First-principles data

BaAg2Al3 in P6/mmm by DFT-LDA -> ΔH_f -0.32 eV atom⁻¹
B19 MoRh by PBEsol+SOC -> ΔH_f -0.22 eV atom⁻¹
WPt3In2 in P4/mmm by r²SCAN -> ΔH_f -0.30 eV atom⁻¹
Rh3CuNi4 in P4/mmm by MS1 (remark: doubtful: it includes the strain energy of another functional's geometry) -> ΔH_f 0.07 eV atom⁻¹